DFT results

[r2SCAN+SOC] Al3GaC2O2 (space group Fmm2), +1.6% uniaxial strain along [010]: strain energy Es = 2.063 meV/atom, uniaxial stress σ (positive in tension) = 3.589 GPa
[PBEsol] chalcopyrite AgInS2, -4.5% equibiaxial strain in (001): strain energy Es = 15.41 meV/atom, mean in-plane stress σ∥ (positive = tensile) = -2.308 GPa
[vdW-DF2] MgZn3O4 (space group P-4m2), +1% biaxial strain in the (001) plane: strain energy Es = 0.802 meV/atom, mean in-plane stress σ∥ (positive = tensile) = 1.057 GPa
[PBEsol] AlSiP (space group R3m), +1.5% biaxial strain in the (11-20) plane: strain energy Es = 5.180 meV/atom, mean in-plane stress σ∥ (positive = tensile) = 2.695 GPa
[PET-MAD-S 1.6 (machine-learned potential)] NiSi (space group Pmmn), shear strain of +4.5% between the [010] and [100] directions: strain energy Es = 7.238 meV/atom, shear stress = 4.591 GPa
[PBEsol] In3AlPAs3 (space group R3m), uniaxially strained by +1.5% along [1-100]: strain energy Es = 1.506 meV/atom, uniaxial stress σ (positive in tension) = 1.241 GPa
[vdW-DF3-opt2] CsIF6 (space group R-3), -1% biaxial strain in the (10-10) plane: strain energy Es = 0.686 meV/atom, mean in-plane stress σ∥ (positive = tensile) = -0.419 GPa
[r²SCAN] orthorhombic BaSi2 (space group Pnma), +1.5% uniaxial strain along [001]: strain energy Es = 0.992 meV/atom, uniaxial stress σ (positive in tension) = 0.708 GPa